Within DFT-HSE06, MgCdSTe (space group P3m1) is found to have a volume of 29 Å³ per atom. Within DFT (LDA), LiPdAu6 (space group I4/mmm, No. 139) is found to have a density of states within about 0.2 eV of the Fermi level of 0.340 states/eV per atom.